Computed values

Boltzmann equation in r²SCAN gives SrAl2O4 (P21) (temperature: 600) a mean lattice thermal conductivity in r2SCAN at 600 K of 1.89 W/(m K), a lattice thermal conductivity in its worst direction at 600 K by the Boltzmann equation in r2SCAN of 1.73 W/(m K), a ratio of the best direction's lattice thermal conductivity to the worst's at 600 K by the Boltzmann equation in r2SCAN of 1.16, a mean width of the phonons, as a share of their frequency, at 600 K by the Boltzmann equation in r2SCAN of 4.72 % and a share of the lattice thermal conductivity that is tunnelling between modes at 600 K by the Boltzmann equation in r2SCAN of 44.78 %. Boltzmann equation in r²SCAN predicts that cubic O₆ScY₃ (Ia3̄) (temperature: 600) has a mean lattice thermal conductivity in r2SCAN at 600 K of 4.49 W/(m K), a lattice thermal conductivity in its worst direction at 600 K by the Boltzmann equation in r2SCAN of 4.49 W/(m K), a ratio of the best direction's lattice thermal conductivity to the worst's at 600 K by the Boltzmann equation in r2SCAN of 1.00, a mean width of the phonons, as a share of their frequency, at 600 K by the Boltzmann equation in r2SCAN of 3.95 % and a share of the lattice thermal conductivity that is tunnelling between modes at 600 K by the Boltzmann equation in r2SCAN of 21.05 %.